triclinic Sc2Mo2BC2 [P1, No. 1]; vdW-DF-cx (remark: doubtful: it includes the strain energy of another functional's geometry); formation energy: -0.45 eV/atom
tetragonal V5Mn4Cu [P4/mmm, No. 123], at 9 GPa; HSE06; calculated band gap: 0.00 eV
orthorhombic Pb2Zn2S3Te [Amm2, No. 38], on the lattice of Pb2Cd2S3Te; HSE06; mean distance to the nearest neighbour: 2.631 Å; mean distance from the Zn site to its 4 nearest neighbours: 2.586 Å
orthorhombic HNiS2 [Pmn2_1, No. 31]; r2SCAN+D3(BJ); formation energy: -0.37 eV/atom
CePtPO [P4/nmm]; r²SCAN; reflectance at 589 nm: 32.77 %; refractive index at 589 nm: 1.200; extinction coefficient at 589 nm: 1.516; refractive index at 193 nm: 2.067; extinction coefficient at 193 nm: 1.528
monoclinic Mg4WTe3O16 [C2, No. 5], -3% biaxial strain in the (001) plane, other dimensions held; HSE06 (remark: doubtful: two programs disagree under PBEsol); energy relative to the unstrained cell: 22.77 meV/atom
Ta2TiSi3C6 [P3m1]; PET-OMat-S (machine-learned potential); formation energy: -0.03 eV/atom
Zn2GaMg [Pmma]; WC; density of states within about 0.2 eV of the Fermi level: 0.311 states/eV per atom